Computed values

Formula; Symmetry; Case; Theory; Remark; Result
baddeleyite-type HfO2; -; S dopant on an O site paired with a F interstitial defect (S_{O}–F_{i}), charge 0, spin 1/2, on the O site with 3 Hf at a mean 2.08 Å, about C1 symmetry, nucleus: O with 4 Hf at 2.16 to 2.31 Å, 2.94 Å from the atom with the most spin; r²SCAN on HSE06 geometries; "this charge is never the stable one; the sign means little, as η is near 1"; ¹⁷O CQ 0.70 MHz
hafnium zirconium oxide HfZrO4; Pc; Sc dopant on a Hf site paired with a H interstitial defect (Sc_{Hf}–H_{i}), polar orthorhombic phase, Hf and Zr in alternate (001) planes, charge -1, spin 1/2, about C1 symmetry, nucleus: O with 2 Hf at 2.11 to 2.27 Å and 2 Zr at 2.14 to 2.23 Å, 2.23 Å from the atom with the most spin; DD-PBE0 on HSE06 geometries; "this charge is never the stable one; the sign means little, as η is near 1"; ¹⁷O CQ -1.14 MHz
theta-Al2O3; -; Si dopant on an Al site (Si_{Al}), charge 0, spin 1/2, on the Al site with 4 O at a mean 1.77 Å, about C1 symmetry, nucleus: O with 1 Si at 1.75 Å and 3 Al at 1.99 to 2.07 Å, 1.75 Å from the atom with the most spin; r²SCAN on HSE06 geometries; this charge is never the stable one; "¹⁷O CQ -2.92 MHz; net unpaired spin inside the atomic Voronoi polyhedron 0.076 electrons"
monoclinic O2Zr; -; Cl dopant on an O site paired with a N dopant on an O site (Cl_{O}–N_{O}), charge +1, spin 1/2, on the O site with 3 Zr at a mean 2.09 Å and the O site with 3 Zr at a mean 2.09 Å, about C1 symmetry, nucleus: O with 3 Zr at 2.10 to 2.13 Å, 2.72 Å from the atom with the most spin; r²SCAN on HSE06 geometries; this charge is never the stable one; "¹⁷O CQ 1.44 MHz; net unpaired spin inside the atomic Voronoi polyhedron 0.043 electrons"
beta-Ga2O3; C2/m; K on Ga's site, charge +2, spin 2, on the Ga site with 4 O at a mean 1.84 Å, about C1 symmetry, nucleus: O with 2 Ga at 1.85 to 1.87 Å and 1 K at 2.29 Å, 3.77 Å from the atom with the most spin; DD-PBE0 on HSE06 geometries; "a lower, rearranged state exists; the ground state is unsure; the sign means little, as η is near 1"; ¹⁷O CQ 10.3 MHz
zircon-type HfO4Si; -; antisite Si on the Hf sublattice paired with antisite Si on the Hf sublattice (Si_{Hf}–Si_{Hf}), charge +2, spin 1, about C1 symmetry, nucleus: O with 1 Si at 1.63 Å and 2 Hf at 2.12 to 2.33 Å, 4.45 Å from the atom with the most spin; r²SCAN on HSE06 geometries; -; "¹⁷O CQ -2.35 MHz; net unpaired spin inside the atomic Voronoi polyhedron 0.070 electrons"
C-type O3Y2; -; Ge dopant on an Y site paired with a H interstitial defect (Ge_{Y}–H_{i}), charge +1, spin 1/2, on the Y site with 6 O at a mean 2.28 Å, about C1 symmetry, nucleus: O with 3 Y at 2.23 to 2.25 Å, 2.59 Å from the atom with the most spin; r²SCAN on HSE06 geometries; this charge is never the stable one; "¹⁷O CQ -1.39 MHz; net unpaired spin inside the atomic Voronoi polyhedron 0.083 electrons"
w-AlN; -; O dopant on a N site paired with an O dopant on a N site (O_{N}–O_{N}), charge -1, spin 1/2, about C1 symmetry, nucleus: O with 3 Al at 1.79 to 1.85 Å, part of the defect, 3.8 Å from the atom with the most spin; PBEsol on HSE06 geometries; this charge is never the stable one; "¹⁷O CQ 2.79 MHz; net unpaired spin inside the atomic Voronoi polyhedron 0.004 electrons"
c-In2O3; -; Os dopant on an In site (Os_{In}), charge +2, spin 3/2, on the In site with 6 O at a mean 2.18 Å, about S6 symmetry, nucleus: O with 4 In at 2.10 to 2.26 Å, 4.05 Å from the atom with the most spin, mean of 6 alike; r²SCAN on HSE06 geometries; -; "¹⁷O CQ -1.35 MHz; net unpaired spin inside the atomic Voronoi polyhedron 0.021 electrons"
rutile GeO2; P42/mnm; Mn dopant on a Ge site (Mn_{Ge}), charge 0, spin 3/2, about D2h symmetry, nucleus: O with 3 Ge at 1.88 to 1.92 Å, 4.32 Å from the atom with the most spin, mean of 2 alike; r²SCAN on HSE06 geometries; -; "¹⁷O CQ 7.92 MHz; net unpaired spin inside the atomic Voronoi polyhedron -0.004 electrons"
hexagonal La2O3; -; Al dopant on a La site paired with a Ge dopant on a La site (Al_{La}–Ge_{La}), charge 0, spin 1/2, about C1 symmetry, nucleus: O with 1 Ge at 1.83 Å, 1 Al at 1.86 Å and 2 La at 2.63 to 2.64 Å, 1.83 Å from the atom with the most spin; r²SCAN on HSE06 geometries; this charge is never the stable one; "¹⁷O CQ -4.80 MHz; net unpaired spin inside the atomic Voronoi polyhedron 0.077 electrons"
α-quartz O2Si; P3221; Ga dopant on a Si site paired with a S dopant on an O site (Ga_{Si}–S_{O}), charge +2, spin 1/2, about C1 symmetry, nucleus: O with 1 Si at 1.62 Å and 1 Ga at 1.75 Å, 2.78 Å from the atom with the most spin; r²SCAN on HSE06 geometries; -; "¹⁷O CQ -5.73 MHz; net unpaired spin inside the atomic Voronoi polyhedron 0.048 electrons"
α-GaN; -; Li dopant on a Ga site paired with an O dopant on a N site (Li_{Ga}–O_{N}), charge 0, spin 1/2, about Cs symmetry, nucleus: O with 3 Ga at 1.95 to 1.97 Å and 1 Li at 2.01 Å, part of the defect, 3.49 Å from the atom with the most spin; r²SCAN on HSE06 geometries; -; "¹⁷O CQ 4.16 MHz; net unpaired spin inside the atomic Voronoi polyhedron 0.003 electrons"
beta-N4Si3; -; Hf dopant on a Si site paired with an O dopant on a N site (Hf_{Si}–O_{N}), charge 0, spin 1/2, on the N site with 3 Si at a mean 1.73 Å, about Cs symmetry, nucleus: O with 2 Si at 1.70 Å and 1 Hf at 2.08 Å, part of the defect, 2.08 Å from the atom with the most spin; r²SCAN on HSE06 geometries; this charge is never the stable one; "¹⁷O CQ -5.00 MHz; net unpaired spin inside the atomic Voronoi polyhedron 0.031 electrons"
wurtzite ZnO; P63mc; Ag on Zn's site next to S on O's site, charge 0, spin 1/2, about C3v symmetry, nucleus: O with 3 Zn at 1.93 to 1.95 Å and 1 Ag at 2.19 Å, 2.19 Å from the atom with the most spin, mean of 3 alike; r²SCAN on HSE06 geometries; -; "¹⁷O CQ 0.75 MHz; net unpaired spin inside the atomic Voronoi polyhedron 0.078 electrons"
sinoite (N2OSi2); -; Ni dopant on a Si site (Ni_{Si}), charge +1, spin 5/2, about C1 symmetry, nucleus: O with 1 Si at 1.61 Å and 1 Ni at 1.75 Å, 1.75 Å from the atom with the most spin; r²SCAN on HSE06 geometries; -; "¹⁷O CQ -3.10 MHz; net unpaired spin inside the atomic Voronoi polyhedron 0.293 electrons"